{"formula": "CeCmO4", "sg": "P4/mmm", "xc": "r²SCAN", "density [g cm⁻³]": 9.44, "formation energy ΔE_cp relative to the most competing phases [meV/atom]": 9, "cohesive energy of the solid [eV per atom]": 6.55}
{"formula": "GaAlSb2", "sg": "I-42d, tetragonal", "xc": "r2SCAN+rVV10", "density [g cm⁻³]": 4.90, "formation energy ΔE_cp relative to the most competing phases [meV/atom]": 3, "cohesive energy of the solid [eV per atom]": 3.30}